threefold-coordinated Si atom bonded to two Si and one O, close to the HfO$_{2}$/Si(001) interface, 0.4 Å into the Si from interface 1, the upper (001) face of Si against HfO2, total charge -1, reaction: Si-H + H in a bond of the channel → bare Si + H2
functional: DFT-r2SCAN
remark: one path at one site in one model; the bonds that change differ from those named; the same calculation in HSE06 missed its lab check
E$_{a}$ (forward): 1.14 eV
barrier height for the reverse reaction: 0.59 eV
energy change of the reaction (products minus reactants): 0.56 eV